First-principles data

C4MgO12Zn3 (#148) was studied in HSE, where its electronic permittivity equals 2.98, its refractive index equals 1.73, its birefringence equals 0.206, its reflectance below the gap equals 0.071 and its electronic polarisability equals 17.7 Å³ per formula unit. Within r²SCAN, GaLiO8W2 (#13) is found to have an electronic permittivity of 4.40, an ionic permittivity of 12.5, a refractive index of 2.10, a birefringence of 0.256, a reflectance below the gap of 0.125 and an electronic polarisability of 16.3 Å³ per formula unit. AsO6SrV (#163) was studied in r²SCAN (remark: has imaginary modes), where its electronic permittivity equals 4.46, its refractive index equals 2.11, its birefringence equals 0.437, its reflectance below the gap equals 0.128, its electronic polarisability equals 14.6 Å³ per formula unit and its highest polar longitudinal frequency equals 732 cm-1. Within PBEsol+U, FMnSbSr (#129) is found to have an electronic permittivity of 7.77, an ionic permittivity of 7.69, a refractive index of 2.79, a birefringence of 0.618, a reflectance below the gap of 0.223 and an electronic polarisability of 14.6 Å³ per formula unit. Within r²SCAN, LiS2Sb (#15) is found to have an electronic permittivity of 9.32, an ionic permittivity of 67.0, a refractive index of 3.05, a birefringence of 0.610, a reflectance below the gap of 0.257 and an electronic polarisability of 15.1 Å³ per formula unit. Within r²SCAN, ilmenite-type CuO3V (#148) is found to have an electronic permittivity of 17.6, an ionic permittivity of 18.9, a refractive index of 4.19, a birefringence of 0.573, a reflectance below the gap of 0.378 and an electronic polarisability of 9.97 Å³ per formula unit. Within HSE, LiLa2FeO6 (R-3) is found to have an electronic permittivity of 5.64, a refractive index of 2.37, a birefringence of 0.014, a reflectance below the gap of 0.166 and an electronic polarisability of 16.3 Å³ per formula unit. szmikite (MnSO4·H2O) was studied in r2SCAN+U and HSE06, where its electronic permittivity equals 2.52, its ionic permittivity equals 4.61, its refractive index equals 1.59, its birefringence equals 0.081, its reflectance below the gap equals 0.052 and its electronic polarisability equals 7.76 Å³ per formula unit. In the lab, MnSO4·H2O (C2/c) shows a refractive index of 1.562 (szmikite, at 589 nm). CuGeInS4 (#82) was studied in HSE, where its electronic permittivity equals 5.90, its refractive index equals 2.43, its birefringence equals 0.020, its reflectance below the gap equals 0.174 and its electronic polarisability equals 23.2 Å³ per formula unit. Within r2SCAN and r2SCAN+rVV10, WO(SO4)2 (P21/c) is found to have an electronic permittivity of 2.81, an ionic permittivity of 2.15, a refractive index of 1.68, a birefringence of 0.088, a reflectance below the gap of 0.064 and an electronic polarisability of 14.5 Å³ per formula unit. Within HSE, Cu2MgSe3SiTe (#8) is found to have an electronic permittivity of 6.84, a refractive index of 2.61, a birefringence of 0.124, a reflectance below the gap of 0.200 and an electronic polarisability of 29.4 Å³ per formula unit. Within r²SCAN, YPO4 (P21/c) is found to have an electronic permittivity of 3.28, an ionic permittivity of 8.39, a refractive index of 1.81, a birefringence of 0.059, a reflectance below the gap of 0.083 and an electronic polarisability of 7.01 Å³ per formula unit. In experiments on YPO4 (xenotime), the refractive index is 1.72 (at 589 nm, mineral). In experiments on YPO4 (xenotime, I41/amd), the size of the birefringence is 0.096. LaO6PdSb (#149) was studied in HSE, where its electronic permittivity equals 4.56, its refractive index equals 2.14, its birefringence equals 0.250, its reflectance below the gap equals 0.131 and its electronic polarisability equals 16.1 Å³ per formula unit. CuF4K2 (#64) was studied in r2SCAN and HSE06, where its electronic permittivity equals 2.09, its ionic permittivity equals 4.52, its refractive index equals 1.45, its birefringence equals 0.006, its reflectance below the gap equals 0.033 and its electronic polarisability equals 6.89 Å³ per formula unit. K3Ni2F7 (I4/mmm) was studied in r2SCAN+U and HSE06, where its electronic permittivity equals 2.17, its ionic permittivity equals 3.81, its refractive index equals 1.47, its birefringence equals 0.010, its reflectance below the gap equals 0.037 and its electronic polarisability equals 11.4 Å³ per formula unit. Within HSE, Ca3MoN3 (#63) is found to have an electronic permittivity of 9.82, a refractive index of 3.13, a birefringence of 0.223, a reflectance below the gap of 0.266 and an electronic polarisability of 20.3 Å³ per formula unit.